Computed values

[DFT-PBE] Be2Ba2SbAs3 (space group Imm2): theoretical band gap = 0.0 eV
[DFT-r2SCAN] In2SrP2 (space group R-3m): theoretical band gap = 0.6 eV
[DFT-r2SCAN] IrFe2 (space group I4/mmm): theoretical band gap = 0.0 eV
[r2SCAN+rVV10] ilmenite-type MnMgO3: theoretical band gap = 2.8 eV